First-principles data

HSE06+D3 run on C8H6S2 in P2_1/c finished: conduction-band effective mass = 2.62 m_e
HSE06+D3 run on SeOH2 in Pca2_1, at p = 4.5 GPa finished: conduction-band effective mass = 0.36 m_e
GGA-PBEsol run on C4H7BrAtNS2 in Cc (remark: doubtful: the cell isn't fully relaxed) finished: conduction-band effective mass = 3.56 m_e
GGA-PBEsol run on HfSiO4 in Cmmm finished: conduction-band effective mass = 0.52 m_e
TASK run on C8H6Te2 in P21/c (remark: doubtful) finished: conduction-band effective mass = 2.78 m_e
GGA-PBEsol run on NaIn3As2Se2 in P-4m2 (remark: doubtful: the gap is so narrow that the bands may be inverted) finished: conduction-band effective mass = 0.04 m_e
vdW-DF2 run on Sn3SiO8 in I-42m, in the Zr3SiO8 lattice finished: conduction-band effective mass = 0.10 m_e
rev-vdW-DF2 run on AuS2Cl in C222_1 finished: conduction-band effective mass = 0.45 m_e
DFT-LDA run on C54H58Si2 in P-1 finished: conduction-band effective mass = 1.59 m_e
MVS run on SrSc2S4 in I422 finished: conduction-band effective mass = 0.85 m_e
HSE06+D3(BJ) run on C8H10N2 in P2_1/c finished: conduction-band effective mass = 1.47 m_e
HSE06 hybrid DFT run on argyrodite Li6PO5Br, biaxially strained by +1% in the (001) plane finished: conduction-band effective mass = 0.54 m_e
GGA-PBEsol run on Pb2OF2 in P4_2/nmc finished: conduction-band effective mass = 0.49 m_e
HLE16 run on NaGaPH in P63mc finished: conduction-band effective mass = 0.20 m_e
MS0 run on SnClF3 in Cmcm, at 3 GPa finished: conduction-band effective mass = 0.53 m_e
GGA-PBEsol run on Rh4Sb4SeS3 in R3 (remark: doubtful) finished: conduction-band effective mass = 1.31 m_e
GFN1-xTB (tight binding) run on TiO3 in Cmcm (remark: doubtful) finished: conduction-band effective mass = 4.11 m_e
GGA-PBEsol run on AlGaTa2O8 in Cm (remark: doubtful) finished: conduction-band effective mass = 1.33 m_e
r2SCAN+D3(BJ)-ATM run on GeBr4 in I-42m (remark: doubtful) finished: conduction-band effective mass = 1.72 m_e
DFT-LDA run on C16H28N2O2Hg in C2 finished: conduction-band effective mass = 7.35 m_e
GGA-PBEsol run on LiCuSe in P6_3/mmc finished: conduction-band effective mass = 0.08 m_e
vdW-DF-cx run on C8H12N4 in P-1, uniaxial [001] strain of -1.2% finished: conduction-band effective mass = 4.43 m_e
HSE06 hybrid DFT run on BaBe2ZnB2O6F2 in P-3 finished: conduction-band effective mass = 0.57 m_e
r2SCAN meta-GGA run on Pb7Se3Te4 in R-3m, +1.6% strain along the [0001] axis, no transverse cell relaxation finished: conduction-band effective mass = 0.15 m_e